At the DD-PBE0 on HSE06 geometries level, a Cr-for-Al substitution in w-AlN (charge -1, spin 2, about C3v symmetry, nucleus: N with 4 Al at 1.87 to 1.90 Å, 4.8 Å from the atom with the most spin, mean of 6 alike) shows an a_iso(¹⁴N) of 0.41 MHz, a nitrogen-14 anisotropic hyperfine parameter (A∥ − a)/2 of 0.08 MHz, a CQ(¹⁴N) of -0.32 MHz and a Voronoi spin population of the atom of 0.003 electrons.